{"formula": "clean m-HfO₂(1̄11)", "case": "surface Hf atom (bonded to 6 O, and to N of the adsorbate; 1.1 Å below the adsorbate-free surface's top heavy atom) beside intact adsorbed SiMe3(NHSiMe3), coverage 0.76 per nm²", "xc": "HSE06 ΔSCF on r2SCAN+rVV10 geometries", "remark": "its lab check passed, but had no case like this; its calibration, in a metal, may not carry over; at best metastable, as a reacted form is lower; less sure for a transition metal in a compound", "binding energy E_b of the hafnium 4f7/2 level with respect to the vacuum level of the surface without adsorbates (calibrated to one measured line) [eV]": 21.73}
{"formula": "Si at the coincidence interface of Cu(111) with Ti-terminated TiN(111)", "case": "one solute atom per 0.66 nm², matched at 4:3 surface cells, rotated by 30°, TiN strained by -2.4% and -2.4%", "xc": "RPBE", "remark": "the same calculation in r2SCAN missed its lab check; an idealized interface, with no sites tried inside the TiN; the conductor would break within itself first", "Rice-Wang ΔW_sep per solute, solute retained on the cleaved TiN surface (< 0 embrittling) [eV]": 0.38}
{"formula": "AlN(10-10), with one NH2 on each top Al and one H on each top N, after replacing 4.3 NH2 per nm² by Cl", "case": "0.93 nm² cell", "xc": "HSE06//r2SCAN+rVV10", "highest occupied energy level in the top half of the slab with respect to vacuum [eV]": -6.78, "lowest unoccupied state in the upper half of the slab, referenced to the vacuum level [eV]": -1.28}
{"formula": "bare molybdenum(110)", "case": "TaCl5 adsorbed on a full inhibitor layer of butanethiol (bound by BuSH → C4H9S* + ½ H2; 5.9 per nm²), 1.54 nm² cell", "xc": "r2SCAN+rVV10", "remark": "not checked against measurements", "E_ads of the molecule (negative = bound) [eV]": -0.79}
{"formula": "low-density amorphous InGaZnO₄ (5.24 g/cm³)", "case": "O atom (bonded to 2 In and 1 Zn; 2.01 Å from the defect) at an O vacancy holding one H (charge +1; as H on metal; the missing O was bonded to 2 In, 1 Ga and 1 Zn; nearest metals Ga at 1.8 Å, Zn at 2.0 Å, In at 2.5 Å, In at 3.1 Å and In at 3.7 Å)", "xc": "r2SCAN", "remark": "such values missed their lab check; a learned potential made the glass", "¹⁷O quadrupole coupling constant (C_Q) [MHz]": 5.21, "η_Q": 0.35}
{"formula": "gaseous SnF3(NH2)⁻", "case": "doublet, anion of: amidotrifluorotin", "xc": "ωB97X-D3(BJ)", "shortest center-to-ligand Sn-F distance [Å]": 1.962, "max. central atom-ligand distance d(Sn-F) [Å]": 2.043, "tin–nitrogen distance [Å]": 2.046, "smallest ∠(F–Sn–F) [deg]": 95, "widest F–Sn–F angle [deg]": 167, "smallest angle between Sn–F and Sn–N bonds at the same Sn atom [deg]": 92}
{"formula": "a single Ru adatom on one layer of pseudomorphic Ru on Ir(111)", "xc": "transition-state theory on r2SCAN+rVV10", "remark": "not checked against measurements; the added element's arrangement is assumed", "site-to-site jump frequency per path along the easiest direction at 25 °C [s⁻¹]": 20000, "site-to-site jump frequency per path along the easiest direction at 100 °C [s⁻¹]": 900000, "site-to-site jump frequency per path along the easiest direction at 250 °C [s⁻¹]": 6.8e+07, "site-to-site jump frequency per path along the easiest direction at 400 °C [s⁻¹]": 7.5e+08}
{"formula": "2,2,6,6-tetramethyl-3,5-heptanedione (enol) adsorbed on Si(100)-(2×1), with one Cl on each dimer atom", "case": "coverage 0.42 per nm², intact", "xc": "RPBE-D3//r2SCAN+rVV10", "remark": "not checked against measurements", "E_ads (negative for stable adsorption) [eV]": -0.47}
{"formula": "gaseous SiMe2(NEtMe)", "case": "name: (ethylmethylamido)dimethylsilicon", "xc": "binary-encounter-Bethe (BEB) theory on Hartree-Fock orbitals with an ωB97M-V threshold", "remark": "not checked against measurements", "total electron-impact ionization cross section at 8 eV [Å²]": 0.399, "total electron-impact ionization cross section at 10 eV [Å²]": 0.850, "total electron-impact ionization cross section at 12 eV [Å²]": 1.42, "total electron-impact ionization cross section at 15 eV [Å²]": 2.90, "total electron-impact ionization cross section at 20 eV [Å²]": 7.18, "total electron-impact ionization cross section at 30 eV [Å²]": 13.5}
{"formula": "wurtzite Al₀.₆₇Sc₀.₃₃N:Be (12.5% of cation sites) with compensating N vacancies (4.17% of N sites)", "case": "stress-free, one quasi-random Al26Sc16Be6N46 cell, lowest unconstrained path found for polarization reversal in 48 formula units", "xc": "HSE06 on r2SCAN+rVV10 geometries", "calculated electronic band gap (at the transition state) [eV]": 2.09}
{"formula": "the reaction AlF* → Al* + F* on Rh(211)", "xc": "rev-vdW-DF2", "remark": "this method puts whole depositions too far uphill", "reaction energy with each species adsorbed separately [eV]": 1.23}
{"formula": "beta-Si3N4", "sg": "P63/m", "case": "O on N's site next to P on Si's site, charge -1, spin 1/2, on the N site with 3 Si at a mean 1.73 Å, about C1 symmetry, nucleus: Si with 4 N at 1.72 to 1.74 Å, 2.58 Å from the atom with the most spin", "xc": "HSE06", "remark": "this charge is never the stable one; the isotropic part lacks core polarization", "Fermi-contact hyperfine coupling a for silicon-29 [MHz]": -10.0, "axial component b of the ²⁹Si hyperfine tensor (A∥ = a + 2b) [MHz]": -2.13}
{"formula": "gas-phase reaction SiCl3(OH) → SiCl2(OH) + Cl", "xc": "a collision-limit estimate on ωB97M-V//PBE0-D3(BJ)", "remark": "not checked against measurements", "log10 of an upper bound on the high-pressure rate constant in s⁻¹ at 200 °C": -34.8, "log10 of an upper bound on the high-pressure rate constant in s⁻¹ at 300 °C": -25.7, "log10 of an upper bound on the high-pressure rate constant in s⁻¹ at 400 °C": -19.3}
{"formula": "gaseous Pt(CO)", "case": "name: carbonylplatinum", "xc": "CCSD(T)//ωB97X-D3(BJ)", "AIE [eV]": 9.30}
{"formula": "gas-phase dissociative ionization e⁻ + SiMe3(OtBu) → SiMe3⁺ + OtBu + 2 e⁻", "xc": "PBE0-D3(BJ)//ωB97X-D3(BJ)", "remark": "not checked against measurements", "reaction threshold energy from thermochemistry at 0 K [eV]": 11.01}
{"formula": "clean (0001)-oriented α-Al₂O₃ surface", "case": "Br atom (in Br3Si; bonded to Si, and to Al of the surface; one of 3 alike) of reacted SiBr4 (split into Br3Si (on Al and O) and Br (on Al)), coverage 0.73 per nm²", "xc": "HSE06 ΔSCF on r2SCAN+rVV10 geometries", "remark": "not checked against measurements; other products may be lower", "Br 3d5/2 binding energy minus that of Br bonded to Si in gaseous SiBr₄ [eV]": -1.39}